DFT results

r²SCAN+rVV10 predicts that gallium aluminum antimonide (Ga4AlSb5) [No. 160] has a modulus of elasticity in shear of 34.3 GPa, a modulus of elasticity in tension of 85.4 GPa, a Poisson coefficient of 0.25, a ρ of 5.31 g/cm^3, a bulk modulus B of 56.1 GPa and a universal anisotropy factor AU of 0.42.

r²SCAN+rVV10 gives calcium arsenide (Ca3As4) [No. 43] a modulus of elasticity in shear of 30.3 GPa, a modulus of elasticity in tension of 75.4 GPa, a Poisson coefficient of 0.24, a ρ of 4.08 g/cm^3, a bulk modulus B of 48.8 GPa and a universal anisotropy factor AU of 0.08.

r²SCAN+rVV10 predicts that yttrium carbide (Y2C) [No. 164] has a modulus of elasticity in shear of 25.4 GPa, a modulus of elasticity in tension of 67.1 GPa, a Poisson coefficient of 0.32, a ρ of 4.52 g/cm^3, a bulk modulus B of 61.9 GPa and a universal anisotropy factor AU of 5.0.

r²SCAN+U predicts that GaFeTeO6 [No. 163] has a modulus of elasticity in shear of 97.5 GPa, a modulus of elasticity in tension of 249 GPa, a Poisson coefficient of 0.28, a ρ of 6.09 g/cm^3, a bulk modulus B of 184 GPa and a universal anisotropy factor AU of 0.11.

r2SCAN meta-GGA predicts that Ca3YIn2 [Pmc21] has a modulus of elasticity in shear of 22.3 GPa, a modulus of elasticity in tension of 55.5 GPa, a Poisson coefficient of 0.25, a ρ of 3.93 g/cm^3, a bulk modulus B of 36.0 GPa and a universal anisotropy factor AU of 0.35.

r2SCAN meta-GGA gives lanthanum cobalt iridium arsenide (La2CoIr3As4) [No. 115] a modulus of elasticity in shear of 57.5 GPa, a modulus of elasticity in tension of 152 GPa, a Poisson coefficient of 0.33, a ρ of 10.9 g/cm^3, a bulk modulus B of 145 GPa and a universal anisotropy factor AU of 0.13.

r2SCAN meta-GGA predicts that Sc4CPSe2 [P2/m] has a modulus of elasticity in shear of 75.0 GPa, a modulus of elasticity in tension of 182 GPa, a Poisson coefficient of 0.21, a ρ of 4.39 g/cm^3, a bulk modulus B of 106 GPa and a universal anisotropy factor AU of 0.12.

r2SCAN meta-GGA gives Zn3Ga2Al3 [Immm] a modulus of elasticity in shear of 18.2 GPa, a modulus of elasticity in tension of 50.9 GPa, a Poisson coefficient of 0.40, a ρ of 5.47 g/cm^3, a bulk modulus B of 81.3 GPa and a universal anisotropy factor AU of 1.4.

r2SCAN meta-GGA gives barium nickel selenide (BaNiSe2) [No. 129] a modulus of elasticity in shear of 22.6 GPa, a modulus of elasticity in tension of 57.8 GPa, a Poisson coefficient of 0.28, a ρ of 5.84 g/cm^3, a bulk modulus B of 43.9 GPa and a universal anisotropy factor AU of 1.2.

r2SCAN meta-GGA predicts that the V-Co-Ni compound V2CoNi [No. 123] has a modulus of elasticity in shear of 85.6 GPa, a modulus of elasticity in tension of 227 GPa, a Poisson coefficient of 0.32, a ρ of 7.86 g/cm^3, a bulk modulus B of 212 GPa and a universal anisotropy factor AU of 2.3.

r2SCAN meta-GGA gives platinum niobium sulfide (PtNb4S8) [No. 194] a modulus of elasticity in shear of 47.0 GPa, a modulus of elasticity in tension of 120 GPa, a Poisson coefficient of 0.28, a ρ of 5.77 g/cm^3, a bulk modulus B of 90.1 GPa and a universal anisotropy factor AU of 1.2.

r2SCAN meta-GGA predicts that neodymium platinum antimonide (NdPtSb) [No. 186] has a modulus of elasticity in shear of 38.9 GPa, a modulus of elasticity in tension of 103 GPa, a Poisson coefficient of 0.32, a ρ of 10.5 g/cm^3, a bulk modulus B of 87.0 GPa and a universal anisotropy factor AU of 0.47.